1. Al5InAs6 [P-31m], under uniaxial strain of -1% in the [1-100] direction: LDA cell volume per atom 18.5 A^3/atom
2. Ti3WCN3 [P4/mmm]: PBEsol (remark: without LO-TO splitting) highest optical phonon frequency at Γ 635 cm-1